First-principles data

PBEsol+D3(BJ) predicts that C2H6Hg (P2_1/c, monoclinic) (P = 1 GPa) has a cell volume per atom of 8.9 Å3/atom.
r2SCAN meta-GGA predicts that Zr5VC6 (C2/m, monoclinic) (biaxially strained by -2.25% in the (001) plane) has a computed E_gap of 0.00 eV.
rVV10 gives V2Se3 (C2/m, monoclinic) a lowest q = 0 optical phonon frequency ν_opt (minus sign if imaginary) of 72.76 cm⁻¹.
MS-PBEl predicts that PtCo2PdNi4 (Pmmm, orthorhombic) (uniaxially strained by -0.5% along [100]) (remark: doubtful: the cells may be in different spin or electronic states, so their differences needn't come from the stated change) has a magnetic moment of 0.96 μB per atom.
DFT-LDA gives ZnAt2 (I-42d, tetragonal) (remark: doubtful: it relaxed to a cell whose proportions differ from the given one's by over 8%) a formation energy of -0.57 eV/atom.
TASK predicts that C18H8Se4 (P21/c) has a computed minimum vertical band gap of 2.287 eV.
DFT (PBEsol) predicts that Fe9Ge (C2/m) has a magnetic moment of 1.99 μB per atom.
r2SCAN meta-GGA gives BeCdHg4Zn2Te8 (Cm, monoclinic) (P = 4 GPa) a cell volume per atom of 29.5 Å3/atom.